Within HSE, B2 Ba1 F10 Sr1 [Imm2] is found to have a ρ_calc of 3.862 g/cm3, an average nearest-neighbor distance ⟨d_NN⟩ of 1.721 Å, a cell length a of 4.792 Å, a length of lattice vector b of 10.42 Å, a c of 7.517 Å and a mean Ba–neighbor distance (13 nearest neighbors) of 2.908 Å. a (10-10)-oriented In7 Mg2 surface [P-31m] (10.3 Å thick) was studied in HSE (remark: doubtful: it includes the strain energy of another functional's geometry), where its surface energy per unit area equals 0.53 J/m^2. Within GGA-PBEsol, P_N (3-fold site) in zirconium(IV) nitride [R-3m] (1 out of 28) is found to have a ΔE_sub of 1.94 eV. Mg_Mo (6-fold site) in B2 Mo3 [P4/mbm] (16.7% Mg substitution) was studied in LDA, where its mean density of states in a window of roughly ±0.4 eV centred on E_F equals 0.345 states/eV per atom. Within PET-OMat-S (machine-learned potential), Hf2 Ni1 Si2 [P4/mbm] is found to have an elastic tensor component C44 of 123.2 GPa, a Poisson's ratio (Hill) of 0.266, an aggregate compressional wave velocity V_P of 5.222 km s⁻¹, an aggregate shear-wave velocity V_S of 2.947 km s⁻¹ and a Debye temperature from elastic constants of 389.1 K. Nb3 V5 [Cmmm] was studied in r2SCAN+D3(BJ)-ATM, where its mean density of states in a window of roughly ±0.2 eV centred on E_F equals 1.325 states/eV per atom. Within GGA-PBEsol, Na_Pd in pyrite-type palladium diselenide (1 out of 8) is found to have a mean density of states in a window of roughly ±0.4 eV centred on E_F of 0.537 states/eV per atom. Within GGA-PBEsol, Au_V in D022 vanadium trialuminide [I4/mmm] (20% Au substitution) is found to have a mean density of states in a window of roughly ±0.4 eV centred on E_F of 0.400 states/eV per atom. Al1 Ca6 Ga2 Ir6 [Immm] was studied in HSE (remark: doubtful: it includes the strain energy of another functional's geometry), where its formation energy per atom equals -0.63 eV per atom. Neutral S_Se in Cd1 Hg1 S1 Se1 [Pmn21] (32-atom simulation cell) was studied in HISS, where its calculated widest band gap in the vicinity of the Fermi level equals 1.315 eV and its calculated HOMO-LUMO gap equals 1.315 eV. Within r2SCAN+rVV10, a (100)-oriented Sn1 Zr2 surface [P4/nmm] (6.1 Å thick) is found to have an electron work function of 3.61 eV. The (101) surface of MgB2S4 [I4/m] (12.3 Å film) was studied in GGA-PBEsol, where its calculated direct gap E_g,dir equals 2.352 eV. Within vdW-DF-C09, As2 P2 Pd2 Sr1 [Immm] is found to have a V/N of 21.4 Å³ per atom. Within r2SCAN+rVV10, Sn_In in As3 B1 Ga1 In1 [Imm2] (1 out of 5) (remark: doubtful: it includes the strain energy of another functional's geometry) is found to have a ΔE_sub of 1.06 eV. In2 N1 Y6 [Fm-3m] was studied in GGA-PBEsol, where its lowest Γ-point phonon frequency excluding acoustic modes (imaginary reported as negative) equals 60.46 cm^-1. A neutral Ir interstitial in fcc Ir [Fm-3m] (27-atom cell) was studied in TPSS, where its mean density of states in a window of roughly ±0.4 eV centred on E_F equals 0.946 states/eV per atom. Within PET-OMat-S (machine-learned potential), neutral Ca_i in Ca1 K2 S4 Sn2 [C2/m] (27-atom supercell, referenced to the pure elements) is found to have an E_f of -1.33 eV. Ru2PtNiAl4 [P4/mmm] was studied in PET-OMat-S (machine-learned potential), where its incompressibility equals 181 GPa. Within r2SCAN+D3(BJ)-ATM, a (101)-oriented Ga3 Nb1 Ti4 surface [I4/mcm] (11.2 Å thick) is found to have an electron work function of 3.96 eV. Within r²SCAN, C1 Nb1 Ta1 [P3m1] is found to have a formation energy per atom of -0.68 eV per atom. Within rMS-RPBEl, a (110)-oriented Ag2 Au3 surface [I4/mmm] (8.1 Å thick) is found to have an electron work function of 4.52 eV. Hg3Se2Te [Cc] was studied in r²SCAN, where its cell length a equals 7.726 Å, its length of lattice vector b equals 13.40 Å, its c equals 7.727 Å, its ρ_calc equals 7.811 g/cm3, its average nearest-neighbor distance ⟨d_NN⟩ equals 2.702 Å and its ∠(a, c) of the conventional cell equals 109.4 °. Within HSE12s, the (100) surface of BaSr2Ga2Si2 [Immm] (10.4 Å film) is found to have a mean density of states in a window of roughly ±0.2 eV centred on E_F of 0.631 states/eV per atom. Within LDA (VWN), a (010)-oriented Cr1 V1 surface [Cmmm] (4.1 Å thick) (remark: doubtful: it includes the strain energy of another functional's geometry) is found to have a surface energy per unit area of 3.24 J/m^2.